{"compound": "InGaZnO₄ in the amorphous state", "system": "Zn atom (bonded to 4 O; 3.71 Å from the defect) at an O vacancy (charge 0; the missing O was bonded to 1 In, 1 Ga and 1 Zn; nearest metals In at 1.4 Å, Ga at 1.6 Å, Zn at 2.3 Å, Zn at 2.8 Å and Zn at 3.0 Å)", "method": "HSE06 on r²SCAN geometries", "remark": "such values missed their lab check; a learned potential made the glass", "quadrupole coupling C_Q of ⁶⁷Zn [MHz]": 14.4}
{"compound": "amorphous In-Zn oxide (In:Zn = 1:3)", "system": "Zn atom (bonded to 4 O; 3.58 Å from the defect) at interstitial H (charge -1; as a hydroxyl; nearest metals Zn at 2.4 Å, In at 2.5 Å, Zn at 2.6 Å, In at 2.6 Å and Zn at 2.8 Å)", "method": "LAK on r²SCAN geometries", "remark": "such values missed their lab check; a learned potential made the glass; metals trap two of the electrons, and in HSE06 such forms are almost never as stable as charge +1; includes a lasting rearrangement of the glass", "quadrupole coupling C_Q of ⁶⁷Zn [MHz]": 45.7}